Computed values

1. aminated monoclinic HfO₂(001) bearing 3.8 μ-NH₂ and 3.8 μ-OH per nm², band of the symmetric N-H stretch of weakly hydrogen-bonded NH2 bonded to two Hf (one mode per cell) at the reacting site after the step N-H* + MoO2Cl2 → N-MoO2Cl* + HCl, cell area 1.1 nm²: GGA-PBEsol (remark: not checked against measurements; the product may have lower forms) absolute IR intensity A per cell (E-field perpendicular to the surface) 10 km/mol